{"compound": "Au₁₀ZnAg intermetallic", "space_group": "No. 12", "method": "PBEsol+D3(BJ)", "remark": "doubtful: it includes the strain energy of another functional's geometry", "formation energy from the elements [eV per atom]": -0.03}
{"compound": "Rh2Cu3", "space_group": "R-3m", "method": "DFT (LDA)", "remark": "doubtful", "formation energy from the elements [eV per atom]": 0.33}
{"compound": "Zn2Cd3S3Te2", "space_group": "C2", "method": "PBEsol+D3(BJ)", "remark": "doubtful: it includes the strain energy of another functional's geometry", "formation energy from the elements [eV per atom]": -0.53}
{"compound": "Ba2Te3S", "space_group": "P1", "method": "DFT-PBEsol", "formation energy from the elements [eV per atom]": -1.23}
{"compound": "KNa2PO3S", "space_group": "Cm", "method": "DFT-PBEsol", "formation energy from the elements [eV per atom]": -1.93}
{"compound": "beryllium zinc cadmium telluride (BeZnCdTe₃)", "space_group": "No. 9", "method": "DFT-HSE06", "formation energy from the elements [eV per atom]": -0.55}
{"compound": "Al₃In₄P₄As₃", "space_group": "No. 160", "method": "DFT-r2SCAN", "formation energy from the elements [eV per atom]": -0.49}
{"compound": "Re₂CoGa intermetallic", "space_group": "No. 216", "method": "OFR2", "formation energy from the elements [eV per atom]": 0.08}
{"compound": "La2PdSi", "space_group": "Amm2", "method": "DFT-r2SCAN", "formation energy from the elements [eV per atom]": -0.82}
{"compound": "LaCuPdIn intermetallic", "space_group": "No. 160", "method": "PET-OMat-S (machine-learned potential)", "formation energy from the elements [eV per atom]": -0.52}
{"compound": "VCu₇ intermetallic", "space_group": "No. 225", "method": "r2SCAN+rVV10", "formation energy from the elements [eV per atom]": 0.11}
{"compound": "trimagnesium dinitride", "space_group": "No. 167", "method": "TPSS", "remark": "doubtful: it includes the strain energy of another functional's geometry", "formation energy from the elements [eV per atom]": -0.80, "measured": "Mg3N2 (Ia-3): formation enthalpy = -460.66 kJ/mol (298 K)"}
{"compound": "In₃CuP₂Te₂", "space_group": "No. 115", "method": "PET-OMat-S+D3(BJ) (machine-learned potential)", "formation energy from the elements [eV per atom]": -0.18}
{"compound": "strontium phosphide (Sr₂P)", "space_group": "No. 141", "method": "DFT-HSE06", "formation energy from the elements [eV per atom]": -0.91}
{"compound": "AgAu5In2", "space_group": "I4/mmm", "method": "r2SCAN+SOC", "formation energy from the elements [eV per atom]": -0.12}
{"compound": "Zn₄Mg₂Se₃S₂Te", "space_group": "No. 1", "method": "SOGGA", "remark": "doubtful: it includes the strain energy of another functional's geometry", "formation energy from the elements [eV per atom]": -0.78}
{"compound": "Zn₂CdSe₂Te", "space_group": "No. 156", "method": "DFT-HSE06", "remark": "doubtful: it includes the strain energy of another functional's geometry", "formation energy from the elements [eV per atom]": -0.69}
{"compound": "cesium sodium copper oxide (CsNa₂CuO₂)", "space_group": "No. 139", "method": "DFT-r2SCAN", "formation energy from the elements [eV per atom]": -1.21}
{"compound": "VW intermetallic", "space_group": "No. 221", "method": "PBEsol+SOC", "formation energy from the elements [eV per atom]": -0.07}
{"compound": "MgHg2SSe2", "space_group": "P3m1", "method": "WC", "formation energy from the elements [eV per atom]": -0.69}
{"compound": "tungsten telluride (W₃Te)", "space_group": "No. 223", "method": "MS-PBEl", "formation energy from the elements [eV per atom]": 0.76}
{"compound": "lithium cyanide", "space_group": "No. 59", "method": "DFT-r2SCAN", "formation energy from the elements [eV per atom]": -0.36, "measured": "LiCN (Pnma): formation enthalpy = -121 kJ/mol"}
{"compound": "HfB", "space_group": "Cmcm", "method": "DFT (LDA)", "formation energy from the elements [eV per atom]": -0.77, "measured": "HfB (phase not stated): formation enthalpy = -47 kcal/mol (298 K)"}
{"compound": "magnesium mercury lead phosphide (MgHgPb₂P₄)", "space_group": "No. 82", "method": "MS2", "remark": "doubtful: it includes the strain energy of another functional's geometry", "formation energy from the elements [eV per atom]": 0.04}